Computed values

wurtzite gallium(III) nitride, Sc_Ga-Li_Ga pair, charge 0, spin 1, about Cs symmetry, nucleus: Ga with 4 N at 1.93 to 1.94 Å, 1.94 Å from the atom with the most spin, mean of 2 alike; HSE06 (remark: the isotropic part lacks core polarization); A_iso(⁶⁹Ga): -52.2 MHz; b(⁶⁹Ga) (axial hf term, A∥ = a + 2b): 0.58 MHz